DFT results

When TaNbVWTe8 (Cm, #8) is calculated with r2SCAN+rVV10, the average distance between Nb and its 6 nearest neighbours is 2.786 Å and the average distance between V and its 6 nearest neighbours is 2.735 Å. We ran r2SCAN on NbNO (C2/m) and found that its average distance between Nb and its 6 nearest neighbours is 2.064 Å. When TaNb3O8F4 (Pmm2, #25) is calculated with HSE06, the average distance between Nb and its 6 nearest neighbours is 1.967 Å.